Calculated properties

HgCd₂O₃HCl in C2/m | G0W0 with spin-orbit coupling | calculated band gap: 3.07 eV
MoTeO₆ in P2₁/c | HSE06 | calculated band gap: 3.08 eV